First-principles data

* PbSrTi2O6 [P4mm]: DFT-PBE calculated widest DOS gap near the Fermi level E_F 1.799 eV, calculated HOMO-LUMO energy gap ΔE_HL 1.799 eV [observed: Pb0.5Sr0.5TiO3 (alloy): optical gap 3.55 eV (film)]